Calculated properties

V2Ru [I4/mmm] | PBEsol | min. optical phonon freq. at Γ (imag. as negative) 197.9 1/cm
Ca2ScCu4Ge3 [P-4m2] | MACE-MPA-0 (machine-learned potential) | min. optical phonon freq. at Γ (imag. as negative) 62.11 1/cm
tetragonal PtS, biaxially strained by +1.5% in the (001) plane, cell otherwise fixed | LDA | min. optical phonon freq. at Γ (imag. as negative) 103.3 1/cm
Nb7Ge [Pm-3] | PBEsol | min. optical phonon freq. at Γ (imag. as negative) 122.7 1/cm